1. TiVGe (#139): PBEsol c33 324.9 GPa, c44 85.54 GPa, isotropic Poisson ratio (VRH) 0.327
2. (110)-oriented WRu3Si2 surface (#123), 8.1 Å film: PBEsol specific surface energy 2.6 J/m2
3. Mg2CeSi2 (P4/mmm): PBEsol incompressibility 71 GPa
4. Li3HTeO4 (#11), neutral V_O (next to 1 H), 36-atom cell: HSE06+D3(BJ) calculated widest band gap in the vicinity of the Fermi level 4.700 eV, calculated E_LUMO − E_HOMO 4.700 eV